First-principles data

Within r²SCAN+rVV10, CH2F2 on clean CoSi2(111) with a Si-Co-Si trilayer termination (0.91 intact molecules per nm²) is found to have a deformation energy of the surface of 0.00 eV, a deformation energy of the adsorbate of 0.00 eV, an interaction energy of the deformed adsorbate and surface of -0.21 eV, a nonlocal dispersion term of the adsorption energy of -0.13 eV, a zero-point energy change on adsorption of 0.01 eV and a highest harmonic wavenumber of the adsorbate of 3101 cm-1.
Within r²SCAN+rVV10, adsorbed methanol (MeOH) on the bare (110) facet of In0.5Ga0.5As (0.69 intact molecules per nm²) (remark: the alloy is an ordered stand-in) is found to have a deformation energy of the surface of 0.14 eV, a deformation energy of the adsorbate of 0.03 eV, an interaction energy of the deformed adsorbate and surface of -1.20 eV, a nonlocal dispersion term of the adsorption energy of -0.17 eV, a zero-point energy change on adsorption of 0.05 eV and a highest harmonic wavenumber of the adsorbate of 3418 cm-1.
O2 adsorbed on amorphous HfO2 with 6.7 F per nm² (coverage 0.84 per nm², intact) was studied in r²SCAN+rVV10 (remark: one small patch, and a learned potential made the glass; the surface is metastable, as it has a lower form), where its deformation energy of the surface equals 0.01 eV, its deformation energy of the adsorbate equals 0.00 eV, its interaction energy of the deformed adsorbate and surface equals -0.31 eV, its nonlocal dispersion term of the adsorption energy equals -0.15 eV, its zero-point energy change on adsorption equals 0.02 eV and its highest harmonic wavenumber of the adsorbate equals 1616 cm-1.
CoCp2 adsorbed on bare Rh(111) (coverage 1.01 per nm², intact) was studied in r²SCAN+rVV10 (remark: the clean slab may have lower forms), where its deformation energy of the surface equals 0.21 eV, its deformation energy of the adsorbate equals 0.70 eV, its interaction energy of the deformed adsorbate and surface equals -2.97 eV and its nonlocal dispersion term of the adsorption energy equals -0.78 eV.
Within r²SCAN+rVV10, C2H6 on fluorinated rutile TiO2(110) (5.2 terminal F and 5.2 bridging F per nm²) (0.87 intact molecules per nm²) (remark: the surface is metastable, as it has a lower form) is found to have a deformation energy of the surface of 0.00 eV, a deformation energy of the adsorbate of 0.00 eV, an interaction energy of the deformed adsorbate and surface of -0.21 eV and a nonlocal dispersion term of the adsorption energy of -0.16 eV.
tricarbonyl(2,3-dimethylbutadiene)ruthenium adsorbed on TiN(111), with a full layer of O in the places of the next N (coverage 1.08 per nm², intact) was studied in r²SCAN+rVV10 (remark: an idealized termination), where its deformation energy of the surface equals 0.01 eV, its deformation energy of the adsorbate equals 0.01 eV, its interaction energy of the deformed adsorbate and surface equals -0.63 eV and its nonlocal dispersion term of the adsorption energy equals -0.53 eV.
Within r²SCAN+rVV10, aniline adsorbed on hydroxylated monoclinic ZrO2(-111), with 4.5 bridging OH per nm² (0.75 intact molecules per nm²) (remark: a bond of the surface opens) is found to have a deformation energy of the surface of 0.69 eV, a deformation energy of the adsorbate of 0.08 eV, an interaction energy of the deformed adsorbate and surface of -2.24 eV and a nonlocal dispersion term of the adsorption energy of -0.49 eV.
Si(OEt)4 adsorbed on Si(110), with one H on each top Si atom (0.80 intact molecules per nm²) was studied in r²SCAN+rVV10, where its deformation energy of the surface equals 0.01 eV, its deformation energy of the adsorbate equals 0.02 eV, its interaction energy of the deformed adsorbate and surface equals -0.61 eV and its nonlocal dispersion term of the adsorption energy equals -0.44 eV.
EtI adsorbed on amorphous SiO2 with 4.1 OH per nm² (coverage 0.69 per nm², intact) was studied in r²SCAN+rVV10 (remark: one small patch, and a learned potential made the glass; the surface is metastable, as it has a lower form), where its deformation energy of the surface equals 0.11 eV, its deformation energy of the adsorbate equals 0.01 eV, its interaction energy of the deformed adsorbate and surface equals -0.87 eV and its nonlocal dispersion term of the adsorption energy equals -0.34 eV.
Within r²SCAN+rVV10, tBuCOOH adsorbed on bare Co(0001) (1.19 intact molecules per nm²) is found to have a deformation energy of the surface of 0.10 eV, a deformation energy of the adsorbate of 0.17 eV, an interaction energy of the deformed adsorbate and surface of -1.36 eV and a nonlocal dispersion term of the adsorption energy of -0.47 eV.
Within r²SCAN+rVV10, Ta(NMe2)5 adsorbed on bare Cu(111) (0.67 intact molecules per nm²) is found to have a deformation energy of the surface of 0.00 eV, a deformation energy of the adsorbate of 0.10 eV, an interaction energy of the deformed adsorbate and surface of -1.33 eV and a nonlocal dispersion term of the adsorption energy of -0.86 eV.
TiBr4 on clean Mo(110) (0.89 intact molecules per nm²) was studied in r²SCAN+rVV10 (remark: partly dissociated, with a bond stretched by over 18%; at best metastable, as a reacted form is lower in r2SCAN+rVV10), where its deformation energy of the surface equals 0.34 eV, its deformation energy of the adsorbate equals 4.64 eV, its interaction energy of the deformed adsorbate and surface equals -9.77 eV, its nonlocal dispersion term of the adsorption energy equals -0.94 eV, its zero-point energy change on adsorption equals 0.00 eV and its highest harmonic wavenumber of the adsorbate equals 287 cm-1.
PH3 on θ-TaN(0001) capped by one full layer of NH standing in for the next N layer (1.12 intact molecules per nm²) was studied in r²SCAN+rVV10 (remark: an idealized termination), where its deformation energy of the surface equals 0.01 eV, its deformation energy of the adsorbate equals 0.00 eV, its interaction energy of the deformed adsorbate and surface equals -0.23 eV, its nonlocal dispersion term of the adsorption energy equals -0.15 eV, its zero-point energy change on adsorption equals 0.03 eV and its highest harmonic wavenumber of the adsorbate equals 2391 cm-1.
SiF4 on Ir(111) precovered with 0.25 ML O in fcc sites, (2×2) cell (0.98 intact molecules per nm²) was studied in r²SCAN+rVV10, where its deformation energy of the surface equals 0.00 eV, its deformation energy of the adsorbate equals 0.01 eV, its interaction energy of the deformed adsorbate and surface equals -0.39 eV, its nonlocal dispersion term of the adsorption energy equals -0.24 eV, its zero-point energy change on adsorption equals 0.01 eV and its highest harmonic wavenumber of the adsorbate equals 1029 cm-1.
Within r²SCAN+rVV10, atomic O adsorbed on β-Si3N4(10-10) with 4.5 NH2 and 4.5 NH per nm² (coverage 0.76 per nm²) (remark: at best metastable, as a reacted form is lower in r2SCAN+rVV10; a bond of the surface opens) is found to have a deformation energy of the surface of 2.66 eV, an interaction energy of the deformed adsorbate and surface of -5.51 eV, a nonlocal dispersion term of the adsorption energy of -0.09 eV, a zero-point energy change on adsorption of 0.10 eV and a highest harmonic wavenumber of the adsorbate of 952 cm-1.
SiMe3Cl adsorbed on Ru(0001), with a quarter layer of O in hcp hollows (2×2) (0.99 intact molecules per nm²) was studied in r²SCAN+rVV10 (remark: at best metastable, as a reacted form is lower in r2SCAN+rVV10), where its deformation energy of the surface equals 0.03 eV, its deformation energy of the adsorbate equals 0.09 eV, its interaction energy of the deformed adsorbate and surface equals -1.12 eV and its nonlocal dispersion term of the adsorption energy equals -0.49 eV.
EtI adsorbed on amorphous Al2O3 with 7.2 OH per nm² (0.90 intact molecules per nm²) was studied in r²SCAN+rVV10 (remark: one small patch, and a learned potential made the glass; the surface is metastable, as it has a lower form), where its deformation energy of the surface equals 0.11 eV, its deformation energy of the adsorbate equals 0.00 eV, its interaction energy of the deformed adsorbate and surface equals -0.76 eV and its nonlocal dispersion term of the adsorption energy equals -0.31 eV.
EtOH adsorbed on Si0.5Ge0.5(100)-(2×1), with one H on each dimer atom (0.82 intact molecules per nm²) was studied in r²SCAN+rVV10 (remark: one random arrangement of the alloy), where its deformation energy of the surface equals 0.01 eV, its deformation energy of the adsorbate equals 0.01 eV, its interaction energy of the deformed adsorbate and surface equals -0.37 eV and its nonlocal dispersion term of the adsorption energy equals -0.20 eV.
Within r²SCAN+rVV10, H2O2 on unpassivated NiSi(010) in Pnma notation (short axis = b) (0.89 intact molecules per nm²) (remark: the thin slab distorts; the surface is metastable, as it has a lower form; at best metastable, as a reacted form is lower in r2SCAN+rVV10) is found to have a deformation energy of the surface of 0.04 eV, a deformation energy of the adsorbate of 0.11 eV, an interaction energy of the deformed adsorbate and surface of -1.09 eV, a nonlocal dispersion term of the adsorption energy of -0.19 eV, a zero-point energy change on adsorption of -0.02 eV and a highest harmonic wavenumber of the adsorbate of 3188 cm-1.
Within r²SCAN+rVV10, SiH3(NMe2) adsorbed on fluorinated wurtzite ZnO(10-10), with 11.9 F per nm² (coverage 0.75 per nm², intact) (remark: the surface is metastable, as it has a lower form; at best metastable, as a reacted form is lower in r2SCAN+rVV10; a bond of the surface opens) is found to have a deformation energy of the surface of 0.70 eV, a deformation energy of the adsorbate of 0.18 eV, an interaction energy of the deformed adsorbate and surface of -2.22 eV and a nonlocal dispersion term of the adsorption energy of -0.26 eV.
ZrCl4 on the bare (110) surface of rutile SnO2 (0.78 intact molecules per nm²) was studied in r²SCAN+rVV10 (remark: partly dissociated, with a bond stretched by over 18%; at best metastable, as a reacted form is lower in r2SCAN+rVV10), where its deformation energy of the surface equals 1.92 eV, its deformation energy of the adsorbate equals 3.68 eV, its interaction energy of the deformed adsorbate and surface equals -8.94 eV, its nonlocal dispersion term of the adsorption energy equals -0.64 eV, its zero-point energy change on adsorption equals 0.04 eV and its highest harmonic wavenumber of the adsorbate equals 392 cm-1.
Si(OEt)4 adsorbed on bare bixbyite In2O3(111) (0.56 intact molecules per nm²) was studied in r²SCAN+rVV10, where its deformation energy of the surface equals 0.40 eV, its deformation energy of the adsorbate equals 2.67 eV, its interaction energy of the deformed adsorbate and surface equals -5.43 eV and its nonlocal dispersion term of the adsorption energy equals -0.81 eV.
AlMe3 adsorbed on bare α-MoO3(010) (0.77 intact molecules per nm²) was studied in r²SCAN+rVV10 (remark: the gap nearly closes, so it's sensitive to the cell and method; at best metastable, as a reacted form is lower in r2SCAN+rVV10), where its deformation energy of the surface equals 0.11 eV, its deformation energy of the adsorbate equals 0.22 eV, its interaction energy of the deformed adsorbate and surface equals -1.19 eV and its nonlocal dispersion term of the adsorption energy equals -0.30 eV.
Within r²SCAN+rVV10, benzotriazole adsorbed on W(110), with half a layer of O in threefold hollows (2×1) (0.88 intact molecules per nm²) is found to have a deformation energy of the surface of 0.27 eV, a deformation energy of the adsorbate of 0.29 eV, an interaction energy of the deformed adsorbate and surface of -2.86 eV and a nonlocal dispersion term of the adsorption energy of -0.63 eV.